First-principles data

LDA on r²SCAN+rVV10 geometries predicts that a freestanding (101)-oriented tetragonal Hf0.5Zr0.5O2 (P42/nmc) thin film with a thickness of 2 cation layers (Miller indices referred to a 3.6 × 3.6 × 5.2 Å cell, alternating Hf and Zr planes, 4 H2O adsorbed per 45 Å² cell on each surface) (remark: not checked against measurements; it may have no barrier to the lower form; only metastable) has a relative energy (references: bulk monoclinic P21/c and free H2O, 0 K) of -388.6 meV per cation.